First-principles data

rev-vdW-DF2 gives subsurface N interstitial in Al-terminated γ-TiAl(110) (indices of the four-atom cell, the most weakly bound atom of an adsorbed layer of 4.4 N atoms/nm² (3 per cell), with the others left on the surface, most stable site 2.15 to 5 Å deep) a lowest of the three vibrational frequencies of N (host atoms fixed) of 419 cm⁻¹, a middle of the three vibrational frequencies of N (host atoms fixed) of 524 cm⁻¹ and a N vib. freq. (fixed host, max. of 3 modes) of 601 cm⁻¹.